Computed values

optB86b-vdW predicts that N2TaW [Pmm2, no. 25] (Pmm2 ordering, 17% unlike pairs) (remark: doubtful: it includes the strain energy of another functional's geometry) has an E − E(Pmm2 order, 33% unlike pairs) of 2.679 meV per atom.